DFT results

When Hg3As2Se6 [I-43m, No. 217] is calculated with r2SCAN+rVV10, the shear modulus μ is 9 GPa and the Young's modulus (Y) is 24 GPa.
When Tm3O4F [R-3m, No. 166] is calculated with DFT (r2SCAN), the shear modulus μ is 62 GPa and the Young's modulus (Y) is 165 GPa.